Calculated properties

At the r2SCAN on HSE06 geometries level, a complex of a Mg substitutional on Al and a La substitutional on Al in alpha-alumina (R$\bar{3}$c) (charge 0, spin 1/2, about C1 symmetry, nucleus: O with 4 Al at 1.86 to 1.99 Å, 2.74 Å from the atom with the most spin) (remark: in a test radical the isotropic part was over 25% off the all-electron value) shows an isotropic ¹⁷O hyperfine coupling a of -5.08 MHz and an axial ¹⁷O hyperfine coupling b (A∥ = a + 2b) of -4.52 MHz. According to HSE06 on r2SCAN+rVV10 geometries, Ruddlesden-Popper Sr5Zr4O13 (stress-free) (remark: not checked against measurements) has an energy relative to 4 perovskite SrZrO3 + 1 rock-salt SrO of 55.1 meV per formula unit. According to r2SCAN with semicore states, a Ga atom (bonded to 4 O at 1.84 to 1.89 Å) (the higher in coupling of 2 such) in am-Ga$_2$O$_3$ (defect-free, quenched sample 7) (remark: such values missed their lab check; a learned potential made the glass) has a quadrupole coupling C_Q of ⁷¹Ga of 22.2 MHz. At the rev-vdW-DF2 level, the reaction Mo(CO)6* → Mo(CO)5* + CO* on Mo(321) precovered with 10.8 O per nm² (1.67 nm² cell) (remark: this method missed its lab check on clean surfaces' barriers; an adsorbed state may be short-lived; the layer rearranges into a higher form than its reference, and a lower one may exist) shows an activation barrier from the adsorbed reactant of 0.19 eV.